Formula & Case & Functional & Remark & Harmonic freq. (intensity-weighted avg.) [1/cm] & Vibrational wavenumber in the harmonic approximation with hydrogen exchanged for deuterium [1/cm] \\
\hline
α-cristobalite SiO2(101) with 4.9 single silanols per nm² & band of the bend of CH bonded to two C and Hf (mixed with the C-C stretch of CH bonded to two C and Hf; the 2nd highest in wavenumber of 7 such; 2 modes per cell) at the reacting site after the step O-H* + Hf(MeCp)2Me(OMe) → O-Hf(MeCp)Me(OMe)* + MeCpH, 1.6 nm² cell & r2SCAN+rVV10 & such values missed their lab check in r2SCAN+rVV10; the product may have lower forms & 1262 & 1086 \\